Calculations on a symmetric Σ5 [001] tilt grain boundary on the (210) plane of CsCl-type NiAl containing Mn in place of Ni (boundary loaded with 2.73 solute atoms per nm²) with r2SCAN + Landauer transport (remark: this method missed its lab check on pure metals' clean boundaries; what a magnetic solute adds depends strongly on the functional; may not be converged) yield an impurity-induced excess boundary resistance (resistance × area) of 0.315 fΩ m², an ASR (area-specific resistance) of 1.13 fΩ m², a mean electron reflection probability of 53.5 % and a ballistic Landauer conductance per unit area of 0.4727 ×10¹⁵ S/m².
With PBEsol+SOC + Landauer transport, we obtain for Zn impurity at the fcc Ir Σ9 (114)[1-10] symmetric tilt GB (substituted for Ir, areal solute concentration 3.19 atoms/nm²) (remark: the same calculation in r2SCAN missed its lab check on pure metals' clean boundaries; a lower structure may exist; may not be converged) an impurity-induced excess boundary resistance (resistance × area) of 0.096 fΩ m², an ASR (area-specific resistance) of 0.680 fΩ m², a mean electron reflection probability of 57.0 % and a ballistic Landauer conductance per unit area of 0.8378 ×10¹⁵ S/m².
With LAK + Landauer transport, we obtain for the titanium-containing Σ = 3 (111)[1-10] symmetrical tilt (coherent twin) boundary in face-centred cubic Al (substituted for Al, areal solute concentration 7.24 atoms/nm²) (remark: the same calculation in r2SCAN missed its lab check on pure metals' clean boundaries; the solute hardly binds there; the solute's site lies off the boundary plane; may not be converged) an impurity-induced excess boundary resistance (resistance × area) of 0.719 fΩ m², an ASR (area-specific resistance) of 0.854 fΩ m², a mean electron reflection probability of 53.9 % and a ballistic Landauer conductance per unit area of 0.6316 ×10¹⁵ S/m².
Calculations on the bcc W Σ9 (114)[1-10] symmetrical tilt grain boundary containing Ta (substituted for W, areal solute concentration 2.35 atoms/nm²) with PBEsol+SOC + Landauer transport (remark: the same calculation in r2SCAN missed its lab check on pure metals' clean boundaries; may not be converged) yield an impurity-induced excess boundary resistance (resistance × area) of -0.060 fΩ m², an ASR (area-specific resistance) of 1.54 fΩ m², a mean electron reflection probability of 55.4 % and a ballistic Landauer conductance per unit area of 0.3603 ×10¹⁵ S/m².